First-principles data

Task: estimate the r²SCAN+rVV10 result for WF6 adsorbed on a full inhibitor layer of butanethiol (bound by BuSH → C4H9S* + ½ H2; 6.1 per nm²), less one molecule per cell, on clean tungsten (110) surface (surface cell area 1.48 nm²) (remark: the inhibitors move aside, over an unknown barrier; the reference layer relaxed to a lower form).
Answer: shortest adsorbate–surface F–W distance (F of the adsorbate, W of the surface) 2.07 Å, shortest W–W distance between the molecule and the surface 2.83 Å, precursor W height relative to the top of the undisturbed layer (highest heavy atom) -4.7 Å and net molecular charge in the adsorbed state (Bader partitioning) -1.88 e